Simulation summary

r2SCAN with spin–orbit coupling run on K2CdHfSe4 (No. 10) finished: VB spin splitting = 0.00 meV, valence-band linear Rashba/Dresselhaus spin-splitting coefficient = 0.00 eV Å, conduction band spin-splitting energy = 0.00 meV, conduction-band spin-splitting coefficient α = 0.00 eV Å
r2SCAN with spin–orbit coupling run on V2MoO8 (No. 12) finished: VB spin splitting = 0.00 meV, valence-band linear Rashba/Dresselhaus spin-splitting coefficient = 0.00 eV Å, conduction band spin-splitting energy = 0.00 meV, conduction-band spin-splitting coefficient α = 0.00 eV Å
r2SCAN with spin–orbit coupling run on C15H15F3O (P21) finished: VB spin splitting = 0.00 meV, conduction band spin-splitting energy = 0.00 meV
r2SCAN with spin–orbit coupling run on Cd3(BO3)(PO4) (Pna21) finished: VB spin splitting = 4 meV, conduction band spin-splitting energy = 0.00 meV
r2SCAN with spin–orbit coupling run on K2GeO2S (C2/m) finished: VB spin splitting = 0.00 meV, valence-band linear Rashba/Dresselhaus spin-splitting coefficient = 0.00 eV Å, conduction band spin-splitting energy = 0.00 meV, conduction-band spin-splitting coefficient α = 0.00 eV Å
r2SCAN with spin–orbit coupling run on NaLi2RhH6 (No. 164) finished: VB spin splitting = 0.00 meV, valence-band linear Rashba/Dresselhaus spin-splitting coefficient = 0.00 eV Å, conduction band spin-splitting energy = 0.00 meV, conduction-band spin-splitting coefficient α = 0.00 eV Å
r2SCAN with spin–orbit coupling run on GaGeBr5 (No. 9) finished: VB spin splitting = 10 meV, valence-band linear Rashba/Dresselhaus spin-splitting coefficient = 0.21 eV Å, conduction band spin-splitting energy = 12 meV
r2SCAN with spin–orbit coupling run on C2H6N8O3 (No. 2) finished: VB spin splitting = 0.00 meV, valence-band linear Rashba/Dresselhaus spin-splitting coefficient = 0.00 eV Å, conduction band spin-splitting energy = 0.00 meV, conduction-band spin-splitting coefficient α = 0.00 eV Å
r2SCAN with spin–orbit coupling run on beta-PtI2 finished: VB spin splitting = 0.00 meV, valence-band linear Rashba/Dresselhaus spin-splitting coefficient = 0.00 eV Å, conduction band spin-splitting energy = 0.00 meV, conduction-band spin-splitting coefficient α = 0.00 eV Å
r2SCAN with spin–orbit coupling run on C2H12N2O7P2 (No. 2) finished: VB spin splitting = 0.00 meV, valence-band linear Rashba/Dresselhaus spin-splitting coefficient = 0.00 eV Å, conduction band spin-splitting energy = 0.00 meV, conduction-band spin-splitting coefficient α = 0.00 eV Å
r2SCAN with spin–orbit coupling run on C9H8BrNO2 (No. 2) finished: VB spin splitting = 0.00 meV, valence-band linear Rashba/Dresselhaus spin-splitting coefficient = 0.00 eV Å, conduction band spin-splitting energy = 0.00 meV, conduction-band spin-splitting coefficient α = 0.00 eV Å
r2SCAN with spin–orbit coupling run on Ge3Ir2Te3 (No. 148) finished: VB spin splitting = 0.00 meV, valence-band linear Rashba/Dresselhaus spin-splitting coefficient = 0.00 eV Å, conduction band spin-splitting energy = 0.00 meV, conduction-band spin-splitting coefficient α = 0.00 eV Å
r2SCAN with spin–orbit coupling run on Ge7Si9 (Pm) finished: VB spin splitting = 0.00 meV, conduction band spin-splitting energy = 2 meV
r2SCAN with spin–orbit coupling run on Tl3Y3HfS8 (R-3m) finished: VB spin splitting = 0.00 meV, valence-band linear Rashba/Dresselhaus spin-splitting coefficient = 0.00 eV Å, conduction band spin-splitting energy = 0.00 meV, conduction-band spin-splitting coefficient α = 0.00 eV Å
r2SCAN with spin–orbit coupling run on Ba2MgB2S6 (No. 12) finished: VB spin splitting = 0.00 meV, valence-band linear Rashba/Dresselhaus spin-splitting coefficient = 0.00 eV Å, conduction band spin-splitting energy = 0.00 meV, conduction-band spin-splitting coefficient α = 0.00 eV Å
r2SCAN with spin–orbit coupling run on CuNO3 (No. 167) finished: VB spin splitting = 0.00 meV, valence-band linear Rashba/Dresselhaus spin-splitting coefficient = 0.00 eV Å, conduction band spin-splitting energy = 0.00 meV, conduction-band spin-splitting coefficient α = 0.00 eV Å
r2SCAN with spin–orbit coupling run on Ba2Ca3Bi4 (No. 14) finished: VB spin splitting = 0.00 meV, valence-band linear Rashba/Dresselhaus spin-splitting coefficient = 0.00 eV Å, conduction band spin-splitting energy = 0.00 meV, conduction-band spin-splitting coefficient α = 0.00 eV Å
r2SCAN with spin–orbit coupling run on NH4Br phase III finished: VB spin splitting = 0.00 meV, valence-band linear Rashba/Dresselhaus spin-splitting coefficient = 0.00 eV Å, conduction band spin-splitting energy = 0.00 meV, conduction-band spin-splitting coefficient α = 0.00 eV Å
r2SCAN with spin–orbit coupling run on PTeCl9 (No. 46) finished: VB spin splitting = 3 meV, conduction band spin-splitting energy = 0.00 meV
r2SCAN with spin–orbit coupling run on Ta2Ru3Si2 (No. 160) finished: VB spin splitting = 22 meV, valence-band linear Rashba/Dresselhaus spin-splitting coefficient = 0.17 eV Å, conduction band spin-splitting energy = 0.00 meV, conduction-band spin-splitting coefficient α = 0.14 eV Å
r2SCAN with spin–orbit coupling run on CsKCaBr4 (No. 107) finished: VB spin splitting = 5 meV, valence-band linear Rashba/Dresselhaus spin-splitting coefficient = 0.07 eV Å, conduction band spin-splitting energy = 0.00 meV
r2SCAN with spin–orbit coupling run on CaLaAuTe3 (No. 11) finished: VB spin splitting = 0.00 meV, valence-band linear Rashba/Dresselhaus spin-splitting coefficient = 0.00 eV Å, conduction band spin-splitting energy = 0.00 meV, conduction-band spin-splitting coefficient α = 0.00 eV Å
r2SCAN with spin–orbit coupling run on C16H17NO4SZn (No. 4) finished: VB spin splitting = 0.00 meV, conduction band spin-splitting energy = 0.00 meV
r2SCAN with spin–orbit coupling run on CaPbCr2O8 (No. 164) finished: VB spin splitting = 0.00 meV, valence-band linear Rashba/Dresselhaus spin-splitting coefficient = 0.00 eV Å, conduction band spin-splitting energy = 0.00 meV, conduction-band spin-splitting coefficient α = 0.00 eV Å